GaBSF4 (F-43m), lattice parameters set to InBSF4 values by DFT (PBEsol) -> mean nearest-neighbour distance 1.839 angstrom, Ga-site bond length averaged over the 16 nearest neighbours 2.964 angstrom
Ba2RbCsCl6 (P4/mmm), lattice parameters set to CsRbPb2Cl6 values by DFT (PBEsol) -> mean nearest-neighbour distance 3.025 angstrom, Ba-site bond length averaged over the 6 nearest neighbours 2.810 angstrom
AlB3N2As2 (Pmm2), lattice parameters set to AlB3N2P2 values by rVV10 (remark: doubtful: this method may have relaxed the cell to another structure than the given one) -> mean nearest-neighbour distance 1.623 angstrom, average first-shell bond length around the As site 1.890 angstrom
8H-zinc sulfide (P63mc), ε = +4.5% along [0001], all other strain components zero by DFT (PBE) -> mean nearest-neighbour distance 2.382 angstrom, shortest S–X distance (X in the first shell) 2.381 angstrom, d_max from S to its first coordination shell 2.432 angstrom
RhAl (P-6m2), on the lattice of RhCo by DFT (PBEsol) -> mean nearest-neighbour distance 2.562 angstrom, Al-site bond length averaged over the 12 nearest neighbours 2.590 angstrom
MoLaGe3 (P63/mmc), lattice parameters set to LaCrGe3 values by DFT (PBE) -> mean nearest-neighbour distance 2.651 angstrom, Mo-site bond length averaged over the 6 nearest neighbours 2.570 angstrom
cesium hexabromoplatinate (Cs2PtBr6) (Fm-3m), lattice parameters set to Cs2PtCl6 values by DFT (PBEsol) -> mean nearest-neighbour distance 2.722 angstrom, average first-shell bond length around the Br site 2.469 angstrom
Ga2In4P3As3 (Cm), (001) plane strained biaxially by +3%, remaining dimensions unchanged by DFT-LDA -> mean nearest-neighbour distance 2.509 angstrom, shortest As–X distance (X in the first shell) 2.492 angstrom, d_max from As to its first coordination shell 2.641 angstrom
SnGeSi2O8 (Cmm2), -3% uniaxial strain along [100], other dimensions held by DFT (PBE) -> mean nearest-neighbour distance 1.813 angstrom, shortest Si–X distance (X in the first shell) 1.759 angstrom, d_max from Si to its first coordination shell 1.911 angstrom
3R-molybdenum diselenide (R3m), (0001) plane strained biaxially by -3%, remaining dimensions unchanged by PBE+D3(BJ) -> mean nearest-neighbour distance 2.508 angstrom, shortest Se–X distance (X in the first shell) 2.507 angstrom, d_max from Se to its first coordination shell 2.509 angstrom
Ba3P6N8O6 (P-3), +4.5% shear strain between [1-100] and [11-20] by DFT (PBEsol) -> mean nearest-neighbour distance 1.726 angstrom, shortest P–X distance (X in the first shell) 1.536 angstrom, d_max from P to its first coordination shell 1.745 angstrom
Zr2SSeTe2 (P3m1), on the lattice of Mo2SSeTe2 by PBE+D3(BJ) -> mean nearest-neighbour distance 2.666 angstrom, Zr-site bond length averaged over the 6 nearest neighbours 2.728 angstrom
MoTiPdSe6, nanosheet, biaxial strain ε∥ = -2.4% by DFT (PBE) -> mean nearest-neighbour distance 2.514 angstrom, thickness between the outermost atoms 3.977 angstrom, shortest Pd–X distance (X in the first shell) 2.453 angstrom, d_max from Pd to its first coordination shell 2.482 angstrom
Ni4LuP2 (P42/mnm), (100) plane strained biaxially by +1.5%, remaining dimensions unchanged by DFT (PBEsol) -> mean nearest-neighbour distance 2.346 angstrom, shortest Lu–X distance (X in the first shell) 2.762 angstrom, d_max from Lu to its first coordination shell 3.146 angstrom
MgGe2ZrO5 (P3m1), (0001) plane strained biaxially by +1.5%, remaining dimensions unchanged by r2SCAN+rVV10 -> mean nearest-neighbour distance 2.035 angstrom, shortest Ge–X distance (X in the first shell) 2.057 angstrom, d_max from Ge to its first coordination shell 2.061 angstrom
ScTeCl, nanosheet, biaxial strain ε∥ = +1% by DFT (PBEsol) -> mean nearest-neighbour distance 2.717 angstrom, thickness between the outermost atoms 3.112 angstrom, shortest Te–X distance (X in the first shell) 2.801 angstrom, d_max from Te to its first coordination shell 2.801 angstrom